DFT results

According to r2SCAN, FeNiSi (Pnma) has a mean Bader effective charge Q$_{B}$ of Fe of 0.34 e, a mean Bader effective charge Q$_{B}$ of Ni of -0.54 e and a mean Bader effective charge Q$_{B}$ of Si of 0.21 e.